Simulation summary

[harmonic transition-state theory on optB88-vdW//rev-vdW-DF2] HCOOH(ad) → HCOO(ad) + H(ad) on Cp/Rh(111) (Cp precoverage 1.9 × 10¹⁴ cm⁻²), in-plane cell area 1.57 nm² (remark: the same calculation in rev-vdW-DF2 missed its lab check on clean surfaces' barriers): log10 of the reverse rate constant in s⁻¹ at 300 °C, per site at unit coverages = 5.6
[harmonic transition-state theory on rev-vdW-DF2] surface reaction Ru(cyclo[CCH2CH2CHCHCH2CH2CH])(CO)3_ads → Ru(CO)3_ads + cyclo[CCH2CH2CHCHCH2CH2CH]_ads on Ru(0001) (remark: this method missed its lab check on barriers; the saddle is mainly another motion than the bond's breaking): log10 of the reverse rate constant in s⁻¹ at 300 °C, per site at unit coverages = 8.8
[harmonic transition-state theory on r2SCAN+rVV10//rev-vdW-DF2] SiCl4* → SiCl3* + Cl* on N-precovered, Si-terminated tetragonal MoSi2(112) (7.3 N/nm²), in-plane cell area 1.24 nm² (remark: the same calculation in rev-vdW-DF2 missed its lab check on clean surfaces' barriers; the surface itself rearranges; the layer rearranges into a lower form than its reference; the layer has a lower arrangement that the search missed; may include a further rebuilding of the surface): log10 of the reverse rate constant in s⁻¹ at 300 °C, per site at unit coverages = -3.4
[harmonic transition-state theory on rev-vdW-DF2] the reaction Al(acac)Cl* → Al(acac)* + Cl* on Al/Co-terminated CoAl(110), acac: acetylacetonate (remark: this method missed its lab check on barriers): log10 of the reverse rate constant in s⁻¹ at 300 °C, per site at unit coverages = 10.2
[harmonic transition-state theory on r2SCAN+rVV10//rev-vdW-DF2] elementary step Mo(C6H6)(NH3)* → Mo(C6H6)* + NH3* on the Mo/N termination of β-Mo2N(001) (remark: the same calculation in rev-vdW-DF2 missed its lab check on barriers; the program warned about an electronic state): log10 of the reverse rate constant in s⁻¹ at 300 °C, per site at unit coverages = 6.0
[harmonic transition-state theory on optB88-vdW//rev-vdW-DF2] the reaction SiO* → O* + Si* on Si-terminated TaSi2(10-12) (remark: the same calculation in rev-vdW-DF2 missed its lab check on barriers; the surface itself rearranges): log10 of the reverse rate constant in s⁻¹ at 300 °C, per site at unit coverages = 4.8
[harmonic transition-state theory on RPBE//rev-vdW-DF2] decomposition of HfNF* into HfF* and N* over Hf/N-terminated HfN(100) (remark: the program warned about an electronic state; the saddle has no imaginary mode on a rigid slab): log10 of the reverse rate constant in s⁻¹ at 300 °C, per site at unit coverages = 9.2
[harmonic transition-state theory on r2SCAN+rVV10//rev-vdW-DF2] reaction Ni(Me-amd)2* → Ni(Me-amd)* + Me-amd* on Al/Ni-terminated NiAl(110) precovered with 4.9 CN per nm², 1.64 nm² cell, Me-amd: N,N'-dimethylacetamidinate (remark: the same calculation in rev-vdW-DF2 missed its lab check on clean surfaces' barriers; the saddle has no imaginary mode on a rigid slab; the barrier may be too low, as DFT didn't follow the whole path; may be too fast, as any rise to the separated fragments isn't counted): log10 of the reverse rate constant in s⁻¹ at 300 °C, per site at unit coverages = -5.0
[harmonic transition-state theory on RPBE//rev-vdW-DF2] *SiI2N(C(CH3)(NCH3))(CH3) → *Me-amd + *SiI2 on NiSi(111) (Ni/Si-term.), Me-amd: N,N'-dimethylacetamidinate (remark: the surface itself rearranges; a bond is so stretched that an adsorbate may be little more than its pieces; only an estimate, as no saddle converged): log10 of the reverse rate constant in s⁻¹ at 300 °C, per site at unit coverages = 0.8
[harmonic transition-state theory on RPBE//rev-vdW-DF2] surface reaction SiH3SiH2SiH2(a) → SiH3SiH2(a) + SiH2(a) over Ni-terminated Ni2Si(100) (δ phase, axes b < a < c) (remark: a bond is so stretched that an adsorbate may be little more than its pieces; only an estimate, as no saddle converged): log10 of the reverse rate constant in s⁻¹ at 300 °C, per site at unit coverages = 5.9
[harmonic transition-state theory on r2SCAN+rVV10//rev-vdW-DF2] reaction MoCp(CO)2* → Mo(CO)2* + (Cp)* on Mo(110) precovered with 11.4 O per nm², in-plane cell area 1.75 nm² (remark: the same calculation in rev-vdW-DF2 missed its lab check on clean surfaces' barriers; the layer rearranges into a higher form than its reference, and a lower one may exist; the layer has a lower arrangement that the search missed; the barrier may be far too high, as the path may not begin at the reactant's lowest pose): log10 of the reverse rate constant in s⁻¹ at 300 °C, per site at unit coverages = -7.7
[harmonic transition-state theory on r2SCAN+rVV10//rev-vdW-DF2] the reaction NH3* + F* → NH2* + HF* on Co/Si-terminated CoSi(100) (remark: the same calculation in rev-vdW-DF2 missed its lab check on barriers; the energy of spin polarization is rev-vdW-DF2's; the slab's lower magnetic state isn't used): log10 of the reverse rate constant in s⁻¹ at 300 °C, per site at unit coverages = 10.8
[harmonic transition-state theory on RPBE//rev-vdW-DF2] elementary step Al(CH3)Cl2* + * → Al(CH3)Cl* + Cl* on Ni(111): log10 of the reverse rate constant in s⁻¹ at 300 °C, per site at unit coverages = 10.7, log₁₀ of the surface reaction probability per collision from the gas phase at 300 °C = -0.5
[harmonic transition-state theory on optB88-vdW//rev-vdW-DF2] the reaction cyclo[CH(Si)CHCHCHCH]* → (Cp)* + Si* on Sc/Si-terminated ScSi(010) (axes c < a < b) (remark: the same calculation in rev-vdW-DF2 missed its lab check on barriers; the program warned about an electronic state; the saddle has no imaginary mode on a rigid slab): log10 of the reverse rate constant in s⁻¹ at 300 °C, per site at unit coverages = -1.7
[harmonic transition-state theory on RPBE//rev-vdW-DF2] the reaction RuCp2* → Ru(cyclo[CCHCHCHCH])(Cp)* + H* on Ru/Si-terminated CsCl-type RuSi(110) (remark: the barrier may be too low, as DFT didn't follow the whole path): log10 of the reverse rate constant in s⁻¹ at 300 °C, per site at unit coverages = 7.2, log₁₀ of the surface reaction probability per collision from the gas phase at 300 °C = -12.8
[harmonic transition-state theory on rev-vdW-DF2] Al(C2H5)2I* → Al(C2H5)2* + I* on Al/Sc-terminated Al3Sc(111) (remark: this method missed its lab check on barriers; no saddle, as the path falls straight to the products): log10 of the reverse rate constant in s⁻¹ at 300 °C, per site at unit coverages = 11.2, log₁₀ of the surface reaction probability per collision from the gas phase at 300 °C = 0.0